{"compound": "perovskite-type CaTiO3", "system": "P21/m film in (001) orientation, in-plane lattice locked to LaNiO3, pseudocubic axes labeled so that a ≤ b", "method": "r2SCAN+rVV10", "remark": "not checked against measurements", "lattice constant a [Å]": 3.806, "lattice constant b [Å]": 3.806, "lattice constant c [Å]": 3.813, "volume per formula unit [Å³]": 55.23, "mean bond angle at the anions that join octahedra [degrees]": 154.3, "largest deviation of a cell angle from 90° [degrees]": 0.9}
{"compound": "Si-doped polar orthorhombic ZrO2 (Pca2₁) with Si on 3.12% of cation sites", "system": "cell and ions relaxed to zero stress, single Zr31SiO64 SQS cell", "method": "r2SCAN+rVV10", "remark": "not checked against measurements", "lattice constant a [Å]": 5.284, "lattice constant b [Å]": 5.049, "lattice constant c [Å]": 5.070}
{"compound": "Zr-doped rocksalt AlN with Zr on 6.25% of cation sites and charge-compensating cation vacancies on 2.08%", "system": "cell and ions relaxed to zero stress, single Al44Zr3N48 SQS cell", "method": "r2SCAN", "remark": "not checked against measurements", "lattice constant a [Å]": 4.091}
{"compound": "cubic rocksalt (B1) GaN with calcium and zirconium substituting 4.17% and 4.17% of the cations, respectively", "system": "cell and ions relaxed to zero stress, single Ga44Ca2Zr2N48 SQS cell", "method": "r2SCAN", "remark": "not checked against measurements", "lattice constant a [Å]": 4.271}